Simulation summary

CrMnRuSb [F-43m] by r²SCAN → volume scaling exponent of the magnetic moment 1.34, bulk modulus −V(∂P/∂V) 122 GPa
La3Mg3IrIn2 [P-62m] by r²SCAN → volume scaling exponent of the magnetic moment -9.38, bulk modulus −V(∂P/∂V) 50.8 GPa
MgV₄Ru₅ [P4/mmm] by r²SCAN → volume scaling exponent of the magnetic moment 5.38, bulk modulus −V(∂P/∂V) 210 GPa
CuMgP₂O₇ [P-1] by r²SCAN → volume scaling exponent of the magnetic moment -0.08, bulk modulus −V(∂P/∂V) 48.4 GPa